{"formula": "bare Ru(0001) slab", "case": "surface Ru atom (bonded to 9 Ru, and to Hf of the adsorbate; level with the adsorbate-free surface's top heavy atom) beside reacted HfCp2Me2 (split into C11H13Hf (on Ru) and CH3 (on Ru)), coverage = 0.99/nm2", "xc": "r²SCAN ΔSCF on r²SCAN+rVV10 geometries", "remark": "its lab check passed, but had no case like this; other products may be lower", "Ru 3d5/2 core-level binding energy relative to E_F (calibrated against one experimental peak) [eV]": 279.51, "ΔBE(Ru 3d5/2) vs. the substrate peak [eV]": -0.48, "Ru 3d5/2 XPS shift due to initial-state effects, measured from the substrate's own peak [eV]": -0.42, "final-state contribution to the Ru 3d5/2 core-level shift relative to the substrate peak [eV]": -0.06}